Calculated properties

With GGA-PBE, we obtain for V2NbTa2C5 (Cm) a minimum first-shell distance around Ta of 2.102 angstrom and a maximum distance from Ta to its first-shell neighbors of 2.316 angstrom. With r²SCAN, we obtain for YLuTa₂O₈ (P2, no. 3) a minimum first-shell distance around Ta of 1.872 angstrom and a maximum distance from Ta to its first-shell neighbors of 2.213 angstrom. With GGA-PBE, we obtain for Ta₃Co₈Al (C2/m, no. 12) a minimum first-shell distance around Ta of 2.515 angstrom and a maximum distance from Ta to its first-shell neighbors of 2.820 angstrom. Calculations on Ta₃VO₁₀ (Pm, no. 6) with LDA yield a minimum first-shell distance around Ta of 1.865 angstrom and a maximum distance from Ta to its first-shell neighbors of 2.222 angstrom. Calculations on Ta₃Nb₂C₅ (Cm, no. 8) with GGA-PBEsol yield a minimum first-shell distance around Ta of 2.246 angstrom and a maximum distance from Ta to its first-shell neighbors of 2.262 angstrom. Calculations on TiTaAl₂ (C2/m, no. 12) with r²SCAN yield a minimum first-shell distance around Ta of 2.808 angstrom and a maximum distance from Ta to its first-shell neighbors of 2.870 angstrom. With r²SCAN, we obtain for Ta₅NbN₃ (Cm, no. 8) a minimum first-shell distance around Ta of 2.142 angstrom and a maximum distance from Ta to its first-shell neighbors of 2.166 angstrom. Calculations on TaSi₃C₄ (Cm, no. 8) with GGA-PBE yield a minimum first-shell distance around Ta of 2.172 angstrom and a maximum distance from Ta to its first-shell neighbors of 2.747 angstrom. With GGA-PBEsol, we obtain for TaCr₃VN₅ (Cm, no. 8) a minimum first-shell distance around Ta of 2.081 angstrom and a maximum distance from Ta to its first-shell neighbors of 2.132 angstrom. Calculations on Ta2W2S5Se3 (Cm) with PBE+D3(BJ) yield a minimum first-shell distance around Ta of 2.443 angstrom and a maximum distance from Ta to its first-shell neighbors of 2.595 angstrom. Calculations on TaNbN₂ (Pm, no. 6) with GGA-PBE yield a minimum first-shell distance around Ta of 2.219 angstrom and a maximum distance from Ta to its first-shell neighbors of 2.241 angstrom. Calculations on TaVO₅ (C2/m, no. 12) with GGA-PBE yield a minimum first-shell distance around Ta of 1.829 angstrom and a maximum distance from Ta to its first-shell neighbors of 2.167 angstrom. Calculations on TaNbV2O10 (Pm) with GGA-PBE yield a minimum first-shell distance around Ta of 1.836 angstrom and a maximum distance from Ta to its first-shell neighbors of 2.245 angstrom. With PBE+D3(BJ), we obtain for TaW₃S₈ (Cm, no. 8) a minimum first-shell distance around Ta of 2.437 angstrom and a maximum distance from Ta to its first-shell neighbors of 2.466 angstrom. Calculations on TaNb₃Si₃Ge (Pm, no. 6) with r²SCAN yield a minimum first-shell distance around Ta of 2.597 angstrom and a maximum distance from Ta to its first-shell neighbors of 2.783 angstrom. Calculations on TaNbP2 (Pc) with GGA-PBEsol yield a minimum first-shell distance around Ta of 2.516 angstrom and a maximum distance from Ta to its first-shell neighbors of 2.521 angstrom. With GGA-PBEsol, we obtain for TaNb₂N₃ (Cm, no. 8) a minimum first-shell distance around Ta of 2.203 angstrom and a maximum distance from Ta to its first-shell neighbors of 2.215 angstrom. Calculations on TaNbCo₄ (P6̄m2, no. 187) (biaxial ε∥ = +2.4%, (0001) plane) with GGA-PBEsol (remark: doubtful) yield a minimum first-shell distance around Ta of 2.707 angstrom. With GGA-PBEsol, we obtain for Hf2TaNi2Si3 (Cm) a minimum first-shell distance around Ta of 2.631 angstrom and a maximum distance from Ta to its first-shell neighbors of 3.378 angstrom. With GGA-PBE, we obtain for yttrium tantalate (P2₁, no. 4) a minimum first-shell distance around Ta of 1.963 angstrom and a maximum distance from Ta to its first-shell neighbors of 2.186 angstrom. With r²SCAN, we obtain for TaMo₃N₄ (P2/m, no. 10) a minimum first-shell distance around Ta of 2.186 angstrom and a maximum distance from Ta to its first-shell neighbors of 2.194 angstrom. With GGA-PBE, we obtain for Li₅TaO₅ (C2/m, no. 12) a minimum first-shell distance around Ta of 1.996 angstrom and a maximum distance from Ta to its first-shell neighbors of 2.012 angstrom. With r²SCAN, we obtain for Ta₂Nb₄AsP₅ (Cm, no. 8) a minimum first-shell distance around Ta of 2.528 angstrom and a maximum distance from Ta to its first-shell neighbors of 2.604 angstrom. With GGA-PBEsol, we obtain for TaNO (C2/m) a minimum first-shell distance around Ta of 1.912 angstrom and a maximum distance from Ta to its first-shell neighbors of 2.318 angstrom.